Simulation summary

We ran BSE on r²SCAN on ClO3F (R3m) and found that its linear dichroism in F K-edge XAS is 11.19 Mb and its BSE depth of the lowest-energy F K-edge XAS peak below the CBM is 6.9 eV.
When NF3 (R3m) is calculated with BSE on r²SCAN, the linear dichroism in F K-edge XAS is 3.19 Mb and the BSE depth of the lowest-energy F K-edge XAS peak below the CBM is 8.8 eV.